rhombohedral ZrCuNi3Ga [R3m]; DFT (LDA) (remark: doubtful: it includes the strain energy of another functional's geometry); enthalpy of mixing ΔH_mix from the F-43m end members ZrNi4Ga and ZrCu4Ga -5.413 meV/atom